Sr2NF (strontium nitride fluoride) [Fd-3m], (001) slab, 7.9 Å thick film / r2SCAN / surface energy γ: 0.55 J/m^2
La4PdSeSO [P-1] / r2SCAN / density of states within about 0.4 eV of the Fermi energy: 0.560 states/eV per atom
MnSn2 (manganese distannide) [I4/mcm] / HSE06 (remark: doubtful) / total spin magnetic moment of the cell: 26.94 μ_B
chromium aluminum telluride Cr4AlTe8 [F-43m] / HSE06 / density of states within about 0.4 eV of the Fermi energy: 0.262 states/eV per atom / DOS spin polarization near EF: 29.65 % / maximum site-projected spin moment: 3.401 μ_B
Sr2HfPtO6 [C2/m], neutral O vacancy (5-fold site), 30-atom cell, from the pure elements / PBEsol / formation enthalpy: 3.01 eV
sodium gold cobalt oxide NaAu3Co4O8 [Imm2] / HSE06 / average distance between Na and its 2 nearest neighbours: 2.109 Å
scandium chromium hydride Sc2CrH6 [Fm-3m], (111) slab, 15.0 Å thick film / PBEsol / ionization potential (IP): 3.06 eV
TaNb2SiC4 [P3m1], neutral tantalum-site vacancy (V_Ta), simulation box of 32 atoms / r2SCAN / mean radial displacement of the defect's first coordination shell (positive outward): 0.086 Å / maximum displacement of a host atom from its unrelaxed position: 0.125 Å
K2AlF6 [P-3m1] / PET-MAD-S 1.6 (machine-learned potential) / isotropic shear modulus μ (Hill approximation): 16.67 GPa / E_Hill: 43.36 GPa / C11: 65.40 GPa / C12: 23.09 GPa / C13: 26.11 GPa / C33: 47.38 GPa
yttrium iron arsenide YFe4As2 [P42/mnm], substitutional germanium on the arsenic site (Ge_As), on 1 of 8 sublattice sites / LDA (remark: doubtful) / total spin magnetic moment of the cell: 27.65 μ_B
hafnium titanium vanadium nitride HfTi2V2N5 [I4/mmm] / MACE-MPA-0 (machine-learned potential) / lowest zone-center optical phonon frequency (negative if imaginary): 90.14 1/cm
Ga5PAs3Sb [Imm2] / PBEsol / formation enthalpy: -0.26 eV/atom
BaScAgS2Se [Cmcm], substitutional cobalt on the silver site (Co_Ag), on 1 of 6 sublattice sites / AM05 / total spin magnetic moment of the cell: 2 μ_B / maximum site-projected spin moment: 1.708 μ_B
Al3PAs2 [I-4m2] / r2SCAN / lowest photon energy hν with α ≥ 10 μm⁻¹: 3.459 eV / R(589 nm): 26.47 % / refractive index at 589 nm: 3.119 / absorption index k at 589 nm: 0.000 / refractive index at 193 nm: 1.469 / absorption index k at 193 nm: 2.885
WPd2 intermetallic [Immm], (100) slab, 4.1 Å thick film / rMS-RPBEl / computed band gap: 0.00 eV
Ba4CaZn intermetallic [P4/mmm], (101) slab, 8.0 Å thick film / r²SCAN+rVV10 / computed band gap: 0.00 eV